Calculated properties

Calculations on a 2D sheet of 1T-tantalum disulphide (1L) with PBE+D3(BJ) yield an average nearest-neighbor distance ⟨d_NN⟩ of 2.471 angstrom, a height difference Δz between the highest and lowest atoms of 3.083 angstrom and a unit cell dimension a of 3.345 angstrom. Calculations on B27 titanium monosilicide(100) surface (6.5 Å thin film) with PBE (remark: doubtful: it includes the strain energy of another functional's geometry) yield a surface energy γ of 2.46 J/m². Calculations on Al4PAs2Sb (R3m) with MACE-MPA-0 (machine-learned potential) yield a V/N of 23.9 A^3/atom. With MACE-MPA-0+D3(BJ) (machine-learned potential), we obtain for SnGe2S4O2 (P1) a v_t (polycrystal) of 2.005 km/s and a Debye temperature (elastic) of 240.5 K. With PBEsol, we obtain for a 2D sheet of ScFeCl6 (remark: doubtful: it includes the strain energy of another functional's geometry) a mixing enthalpy ΔH_mix with respect to ScCl3 and FeCl3 in the same 2D structure of 7.364 meV/atom. With PBEsol, we obtain for Cl substituting for C in orthorhombic tungsten hemicarbide (on 1 of 8 sublattice sites) a substitution energy of 5.17 eV. With WC, we obtain for Bi substituting for Si (site 2 of 2) in ordered Si0.5Ge0.5 (I2_12_12_1) (on 1 of 16 sublattice sites) (remark: doubtful: it includes the strain energy of another functional's geometry) a substitution energy of 1.48 eV. Calculations on 4H-stannic sulfide with PBE+D3(BJ) yield a unit cell dimension a of 3.667 angstrom, a c-axis lattice parameter of 11.61 angstrom, a crystal density of 4.491 g/cc, an average nearest-neighbor distance ⟨d_NN⟩ of 2.582 angstrom and an average spacing between neighboring layers of 5.806 angstrom. When it is measured, a = 3.65, c = 11.8 Å (berndtite-4H). When SnS2 (P-3m1) is measured, the density is 4.5 g/cm³ (288 to 298 K). With PBEsol, we obtain for the (100) surface of CoCuAl2 (Pmn21) (4.1 Å film) a work function φ of 4.63 eV. With r2SCAN+rVV10, we obtain for neutral interstitial Cd in Mg5ZnCdSe7 (Imm2) (28 atoms per supercell) a computed width of the largest electronic gap close to E_F of 0.349 eV and a computed energy gap between occupied and unoccupied states of 0.196 eV. Calculations on ordered Al0.75Ga0.25P (P-43m) with PBE yield a crystal density of 2.732 g/cc, an average nearest-neighbor distance ⟨d_NN⟩ of 2.383 angstrom, a unit cell dimension a of 5.506 angstrom, an average bond length from Ga to its 4 closest atoms of 2.391 angstrom and an average bond length from Al to its 4 closest atoms of 2.382 angstrom. With PBEsol, we obtain for ordered Hf0.5Zr0.5N(11-20) surface (P-6m2) (6.3 Å thin film) a computed E_g of 0.00 eV.